First-principles data

| Compound | Symmetry | Functional | G-modulus [GPa] | E [GPa] | Poisson ratio (ν) | Crystal density [g/cc] | Bulk modulus B [GPa] | Universal anisotropic index |
|---|---|---|---|---|---|---|---|---|
| W2LaSi2C | P4/mmm | r²SCAN | 122 | 300 | 0.23 | 9.72 | 184 | 0.25 |
| Ca2Ir4ZnSi3 | P-4m2 | r²SCAN | 58.7 | 157 | 0.34 | 9.83 | 162 | 0.16 |